DFT results

| crystal | space group | system | functional | remark | result |
|---|---|---|---|---|---|
| orthorhombic MgZnO₂ | Pmc2₁ | Co_Mg, an ordered alloy, with the pure elements as reservoirs | rev-vdW-DF2 with HSE06 band edges | not checked against measurements | formation energy with Fermi level in mid gap 4.03 eV; most stable charge with Fermi level in mid gap 1 e |
| amorphous indium-zinc oxide (2:1 In:Zn) | - | O atom (of a hydroxyl; neighbours Zn at 2.00 Å (which has 4 O), Zn at 2.08 Å (5 O), In at 2.30 Å (6 O); H at 0.976 Å; 0.98 Å from the defect) at interstitial H (charge -1; as a hydroxyl; nearest metals Zn at 2.4 Å, Zn at 2.5 Å, In at 2.7 Å, In at 2.8 Å and In at 3.0 Å) | LAK on r2SCAN geometries | such values missed their lab check; a learned potential made the glass; metals trap two of the electrons, and in HSE06 such forms are almost never as stable as charge +1; includes a lasting rearrangement of the glass | quadrupole coupling C_Q of ¹⁷O -6.22 MHz; field-gradient asymmetry η 0.40 |
| SiH₃N(CH₃)₂ adsorbed on a Ni/Si-terminated NiSi(111) slab already carrying 1.9 dmap per nm² | - | 1.54 nm² cell, dmap: 1-dimethylamino-2-propoxide | rev-vdW-DF2 | an adsorbed state may be short-lived; the layer has a lower arrangement that the search missed | net Bader charge on the adsorbate -0.16 e; work function change on adsorption 0.56 eV; highest harmonic wavenumber of the adsorbate 3040 cm-1 |
| amorphous InGaZnO_x (In/Ga/Zn molar ratio 3/1/1) | - | H atom (neighbours Zn at 1.63 Å (which has 3 O), Ga at 1.79 Å (4 O); nearest O at 2.47 and 2.49 Å) at interstitial H (charge -1; as H on metal; nearest metals Zn at 1.6 Å, Ga at 1.8 Å, In at 3.1 Å, In at 3.3 Å and In at 3.3 Å) | HSE06 on r2SCAN geometries | such values missed their lab check, which had only other elements; a learned potential made the glass; usually not the lowest form at this charge | quadrupole coupling C_Q of ²H 0.069 MHz; field-gradient asymmetry η 0.34 |
| 4H-SiC(0001̄) (top C atoms each bonded to one H) after replacing 3.1 H/nm² with I | - | reaction H(surface) + 1/2 I2(g) → I(surface) + 1/2 H2(g), 0.98 nm² cell | r2SCAN+rVV10 | this method missed its lab check on metals; on the hexagonally stacked one of this polytype's two terraces | mean reaction energy (from zero up to this coverage) 0.22 eV |
| SiF₃-SiF₃ silicon cluster model with its Si-Si bond oxidized by HO₂⁻ in aqueous solution | - | 3 further explicit waters, etchant at 1 mol/L, multistep oxidation | ωB97M-V/SMD//B3LYP-D4 | this method missed its lab check | electronic energy of the product complex relative to the separated reactants -762.0 kJ/mol |
| α-cristobalite SiO₂(101) slab bearing 4.9 single silanols (≡Si-OH) per square nanometer of surface | - | band of the Ga-O stretch of O bonded to Ga and Hf (the higher in wavenumber of 2 such; one mode per cell) at the reacting site after the step Hf-O-H* + GaMe3 → Hf-O-GaMe2* + CH4 (earlier: HfCl4 binds at O-H and loses Cl as HCl, then H2O replaces the grafted group's Cl with OH, releasing HCl (three times)), 1.6 nm² cell | r2SCAN+rVV10 | such values missed their lab check in r2SCAN+rVV10; the product may have lower forms | harmonic wavenumber 571 cm-1; harmonic wavenumber with D in place of H 544 cm-1 |
| amorphous indium-zinc oxide (1:5 In:Zn) | - | Zn atom (bonded to 4 O; to 3 O without the defect; 3.94 Å from the defect) at two interstitial H from a split H2 (charge 0; as one H on metal and a hydroxyl; the metals nearest to either H are Zn at 1.7 Å, Zn at 1.7 Å, Zn at 2.3 Å, Zn at 2.4 Å and Zn at 2.6 Å) | HSE06 on r2SCAN geometries | such values missed their lab check; a learned potential made the glass | quadrupole coupling C_Q of ⁶⁷Zn 32.1 MHz |
| amorphous In-Ga-Zn oxide (In:Ga:Zn = 2:3:1) | - | O atom (bonded to 2 Ga and 1 Zn at 1.83 to 2.05 Å), defect-free, quenched sample 8 | HSE06 on r2SCAN geometries | such values missed their lab check; a learned potential made the glass | quadrupole coupling C_Q of ¹⁷O 4.37 MHz |
| amorphous Ga2O3 | - | O atom (bonded to 3 Ga; 3.16 Å from the defect) at an O vacancy (charge +2; the missing O was bonded to 2 Ga; nearest metals Ga at 2.5 Å, Ga at 2.9 Å, Ga at 3.2 Å, Ga at 3.4 Å and Ga at 3.6 Å) | r2SCAN meta-GGA | not checked against measurements; a learned potential made the glass; includes a lasting rearrangement of the glass; without the cell's charged background, about 0.2 eV higher per unit of positive charge; with the core hole its sign may differ | initial-state O 1s binding-energy shift (relative to its element's mean in the defect-free film) 0.66 eV; initial-state O 1s binding-energy shift (relative to the same atom without the defect) 0.26 eV |
| hafnium zirconate | Pc | N_O–C_O center, polar orthorhombic phase, Hf and Zr in alternate (001) planes, charge +3, at a 4-fold site of O and a 3-fold site of O, C1 symmetry | RPBE at r2SCAN's lattice | the structure may be metastable in r2SCAN | bond length C-N (at the defect) 1.312 Å |
| H/Ge(111) at a coverage of one H on every top-layer Ge atom | - | etch step (*Ge)GeH2(OH) → *GeH + GeH(OH)(g) (GeH(OH) leaving), 1.25 nm² cell | transition-state theory on HSE06-D3(BJ)//r2SCAN+rVV10 | r2SCAN+rVV10 missed its lab check on barriers | log10 of the rate constant of crossing the barrier in s⁻¹ (25 °C) -14.8; log10 of the rate constant of crossing the barrier in s⁻¹ (250 °C) -2.3; log10 of the rate constant of crossing the barrier in s⁻¹ (600 °C) 4.4 |
| Ru(0001) with 0.25 ML of O in hcp hollows, (2×2) | - | band of the antisymmetric C-H stretch of CH3 bonded to N (the 2nd highest in wavenumber of 3 such; 2 modes per cell) at the reacting site after the step Hf(NMe2)4 → Hf(NMe2)3* + NMe2*, 1.0 nm² cell | rev-vdW-DF2 | such values missed their lab check in r2SCAN+rVV10; the product may have lower forms | harmonic wavenumber (intensity-weighted mean) 2912 cm-1 |
| OsAl | Pm-3m | Au migration by the vacancy mechanism, on Os's site, paired with a vacancy of Os | RPBE on r2SCAN geometries | not checked against measurements | solute-vacancy binding energy (positive if they attract) 0.27 eV |
| a free-standing (0001) film of 10 cation layers cut from wurtzite (P63mc) GaN | - | 2×2 cell, with 1 × (N³⁻ added on the positive face and N³⁻ taken off on the negative face) per 35 Å² cell | LDA on r2SCAN+rVV10 geometries | not checked against measurements; unsure, as the film's gap is nearly or fully closed in r2SCAN+rVV10 | surface energy (mean of both faces) 2.84 J/m²; energy relative to the bulk wurtzite (P63mc) phase 311.5 meV per cation; energy change from the bare film (per pair of charges put on the faces, negative if favorable) -1.919 eV; vacuum level at the polarization's positive face minus that at its negative face -1.20 eV |
| β-Si₃N₄(0001) with 6.0 × 10¹⁴ NH₂/cm² and 6.0 × 10¹⁴ NH/cm² | - | etch step (*N)2(*NH)Si(OCH3) + H2O(g) → (*N)2(*NH)Si(OH) + CH3OH(g) (H2O replacing OCH3), 1.50 nm² cell | HSE06-D3(BJ)//r2SCAN+rVV10 | not checked against measurements | adsorption energy before reaction (negative if bound) -0.48 eV; reaction energy (from the separated reactants to the separated products) -0.21 eV; reaction energy (from the separated reactants to the adsorbed products, before desorption) -0.80 eV; desorption energy of the gaseous product 0.58 eV |